First-principles data

triclinic Hg2CrO5 in P-1, neutral V_O center by r²SCAN → change of the net moment by a vacancy 0.00 μB
orthorhombic sodium ferrate(VI) in Cmcm, neutral V_O center by r²SCAN+U → change of the net moment by a vacancy 0.00 μB
monoclinic KLiCdO2 in C2/m, neutral V_Cd center by r²SCAN → change of the net moment by a vacancy 1.99 μB
trigonal VO(BO3) in P3, neutral v_O center by r²SCAN → change of the net moment by a vacancy 2 μB
orthorhombic TiNiPt2 in Cmcm, neutral V_Ti center by r²SCAN → change of the net moment by a vacancy 2.79 μB